Within DFT (r2SCAN), a neutral Ti vacancy in TiNi3Si4 in Pm (32-atom cell) is found to have an electronic DOS in a window of about ±0.4 eV centered on the Fermi energy of 0.488 states/eV per atom.

a (10-10)-oriented Au2Cu3InSn6 surface in P-3m1, #164 (t_film = 7.4 Å) was studied in DFT (r2SCAN) (remark: doubtful), where its electronic DOS in a window of about ±0.2 eV centered on the Fermi energy equals 0.348 states/eV per atom.

BiSeCl in Pnma was studied in DFT-PBEsol, where its calculated energy gap equals 1.6 eV.

CuNiV2O7 in Cc, #9 was studied in DFT (r2SCAN), where its D_calc equals 3.859 g/cm3, its nearest-neighbor distance averaged over all atoms equals 1.736 Å, its unit cell dimension a equals 7.622 Å, its lattice parameter b equals 7.997 Å, its unit-cell parameter c equals 10.12 Å and its ∠(a, c) of the conventional cell equals 110.4 deg.